Computed values

## FeTaO4 in Pbcn
r2SCAN results
average spin moment m_s per Fe site including the moments it induces: 4.85 Bohr magnetons

## tetragonal ScIn2Al in P4/mmm
r2SCAN results
Sc 3d PDOS at E_F (states/eV/Sc atom): 0.66
In 5s PDOS at E_F (states/eV/In atom): 0.097
In 5p PDOS at E_F (states/eV/In atom): 0.21
Al 3p PDOS at E_F (states/eV/Al atom): 0.23

## orthorhombic Gd2Ni2Cu in Immm
r2SCAN results
volume magnetization μ_0M: 1.93 T
spin polarization P at the Fermi energy: 4 %

## Y2Ag3ScTe6 in C2/m
r²SCAN+rVV10 results
∂E_g/∂p: -24.8 meV/GPa
calculated derivative of the band gap with respect to ln V: 1.25 eV
calculated rate of change of the minimum vertical gap with the natural logarithm of volume: 0.78 eV
bulk modulus of elasticity: 50.2 GPa

## orthorhombic Ca2LaCu2GaO7 in Ima2
r²SCAN+U results
V_zz at the Ca nucleus: 1.07 ×10²¹ V/m²
EFG asymmetry parameter η at the Ca site: 0.65
size of the Ca NMR quadrupolar coupling C_Q: 1.05 MHz
max. NQR freq. (Ca): 0.216 MHz
V_zz at the La nucleus: -13.2 ×10²¹ V/m²
EFG asymmetry parameter η at the La site: 0.16

## Rb2KLiBr4 in Imma
r²SCAN+rVV10 results
ΔE_f: -1.86 eV per atom

## monoclinic Rb2Cd2PdCl8 in C2/m
r²SCAN+rVV10 results
V_zz at the Rb nucleus: -2.57 ×10²¹ V/m²
EFG asymmetry parameter η at the Rb site: 0.03
size of the Rb NMR quadrupolar coupling C_Q: 8.30 MHz
max. NQR freq. (Rb): 4.15 MHz
V_zz at the Cd nucleus: -15.5 ×10²¹ V/m²
EFG asymmetry parameter η at the Cd site: 0.91

## La2Mg3Rh2 in C2/m
r2SCAN results
electronic density of states at the Fermi level N(E_F): 0.49 per eV per atom